Computed values

Calculations on a bilayer of H-MoSTe (Te-Mo-S from the bottom) on H-MoSTe (S-Mo-Te from the bottom) sliding from AbA BcB to AbA CaC stacking (sites lettered from the bottom, anions in capitals) with rev-vdW-DF2 (remark: not checked against measurements; sensitive to the choice of valence shells) yield an interlayer adhesion energy of 22.34 meV/Å^2, an energy barrier to lateral sliding of the layers of 15.08 meV per unit cell, an activation energy per unit area for layer sliding of 1.559 meV/Å^2 and a critical shear stress for interlayer sliding of 408 MPa.
Calculations on the gas-phase protolysis Cu(P(CH3)3)(acac) + CH3OH → Cu(P(CH3)3)(CH3O) + Hacac (Hacac: acetylacetone (enol), acac: acetylacetonate) with collision-limit rate theory on PW6B95-D3(BJ)//ωB97X-D3(BJ) (remark: the same calculation in ωB97M-V missed its lab check on rates; no saddle was found, and the real rate may be far lower) yield a decadic logarithm of an upper limit on the reaction rate constant in cm³ per molecule per second at 100 °C in the high-pressure limit of -19.9, a decadic logarithm of an upper limit on the reaction rate constant in cm³ per molecule per second at 200 °C in the high-pressure limit of -17.4, a decadic logarithm of an upper limit on the reaction rate constant in cm³ per molecule per second at 300 °C in the high-pressure limit of -15.8 and a decadic logarithm of an upper limit on the reaction rate constant in cm³ per molecule per second at 400 °C in the high-pressure limit of -14.7.
With r2SCAN+rVV10, we obtain for C2H4/GaN(10-10), clean surface (1.01 intact molecules per nm²) a Q_Bader(adsorbate), net of -0.07 e and a change in vacuum level on adsorption of -0.18 eV.
With HSE06, we obtain for Re on Al's site in wurtzite AlN (P63mc) (net spin 5 μB at charge -1 and 4 μB at charge -2, in a metastable form at charge -2) (remark: such barriers missed their lab check, and real ones can be far lower) an Eb,n (classical, CC diagram, q = -1 before capture) of 0.03 eV and a Marcus-theory energy barrier to electron capture, initial charge -1 of 0.03 eV.